First-principles data

Q: What does Boltzmann equation in r2SCAN+rVV10 give for ordered CaTe$_{0.5}$Se$_{0.5}$ in R3m, No. 160?
A: The proportion of κ$_L$ due to wave-like phonon tunnelling at 300 K (Boltzmann equation, r2SCAN) is 2.30 %, the r2SCAN Boltzmann-transport lattice thermal conductivity anisotropy (highest/lowest direction) at 300 K is 1.67, the minimum over directions of the lattice thermal conductivity κ$_l$ at 300 K from r2SCAN Boltzmann transport is 1.66 W/(m K), the mean ratio of phonon line width to phonon frequency at 300 K (DFT-BTE, r2SCAN) is 2.07 %, the orientation-averaged phonon thermal conductivity at 300 K from r²SCAN Boltzmann transport calculations is 2.40 W/(m K) and the direction-averaged lattice thermal conductivity κ$_L$ for 20 nm grains at 300 K from dispersion-corrected r2SCAN is 1.38 W/(m K).

Task: estimate the r2SCAN result for ordered Mg$_{0.8}$Hg$_{0.2}$S in Cmc2$_1$, No. 36 (temperature: 300).
Answer: largest principal value of the r2SCAN BTE lattice thermal conductivity tensor at 300 K 5.19 W/(m K), average lattice thermal conductivity κ$_L$ at 300 K without isotope scattering (Boltzmann transport equation, r2SCAN) 3.71 W/(m K), 4ph scattering rate Γ$_{4ph}$ normalised by the total rate for heat-carrying modes at 300 K (BTE with r2SCAN force constants) 18.4 %, Λ at κ$_{cum}$/κ$_L$ = 0.5 (r2SCAN phonon BTE, 300 K) 14.5 nm, r2SCAN phonon thermal conductivity in the a direction at 300 K from Boltzmann transport theory 2.38 W/(m K) and phonon thermal conductivity along b at 300 K from r²SCAN Boltzmann transport calculations 3.28 W/(m K)

Task: estimate the r2SCAN result for ScMgGa$_2$ in P4/mmm, No. 123.
Answer: formation enthalpy -0.38 eV/atom

Q: What does HSE06, on the structure from r2SCAN+U+rVV10, of the electrons alone, at long wavelengths give for Fe9Ti7O24 in P1?
A: The birefringence Δn is 0.254 and the index of refraction is 2.414.